Calculations on the (11-26) surface plane of Bi2AsSe [R-3m, no. 166] with r²SCAN+rVV10 yield a surface energy γ of 0.3 J m⁻².
With r²SCAN, we obtain for the (100) surface plane of L12-ordered Cu3Ag a surface energy γ of 1.4 J m⁻².
With r²SCAN, we obtain for the (01-12) surface of SrZr(BO3)2 [R-3] a surface energy γ of 0.7 J m⁻².
With r²SCAN, we obtain for the (111) surface plane of Pd2AgBi [Fm-3m, no. 225] a surface energy γ of 1.0 J m⁻².
Calculations on the (101) surface plane of Zr2Ga3 [Fdd2, no. 43] with r²SCAN+rVV10 yield a surface energy γ of 1.9 J m⁻².
With r²SCAN, we obtain for the (113) surface of Sr3Rh8B6 [Fmmm] a surface energy γ of 1.6 J m⁻².
With r²SCAN+rVV10, we obtain for the (102) surface plane of Nd(HCO2)(SO4)·H2O [P41, no. 76] a surface energy γ of 0.7 J m⁻².
With r²SCAN, we obtain for the (013) surface plane of Nb5GaC2 [Immm, no. 71] (remark: perhaps lowered by a distortion) a surface energy γ of 2.1 J m⁻².
With r²SCAN+D4, we obtain for the (100) surface of α-As2Te3 [C2/m] a surface energy γ of 0.2 J m⁻².
Calculations on the (01-13) surface of CaGa2H2 [P-3m1] with r²SCAN+rVV10 yield a surface energy γ of 1.0 J m⁻².
Calculations on the (001) surface of Bi3InO6 [Cmc21] with r²SCAN yield a surface energy γ of 0.5 J m⁻².
With r²SCAN, we obtain for the (201) surface plane of tolovkite (IrSbS) a surface energy γ of 1.5 J m⁻².